Simulation summary

LaTlS2 (R-3m) by r2SCAN+rVV10 → mass per unit volume 5.86 g/cc, E_compound − E_competing phases 6 meV atom⁻¹, cohesive energy per atom 4.91 eV per atom
BiLa2NaSeS (P-3m1) by rev-vdW-DF2 → mass per unit volume 5.78 g/cc, E_compound − E_competing phases 33 meV atom⁻¹
TiAl2O5 (Pnma) by r²SCAN → mass per unit volume 3.70 g/cc, E_compound − E_competing phases 41 meV atom⁻¹, cohesive energy per atom 6.53 eV per atom; vs lab value: TiAl2O5 (Cmcm): density 3.73 g/cm³ (298 K)
Ag2BiHg2Al4SbTe6 (Pmm2) by r²SCAN → mass per unit volume 5.94 g/cc, E_compound − E_competing phases 75 meV atom⁻¹, cohesive energy per atom 2.75 eV per atom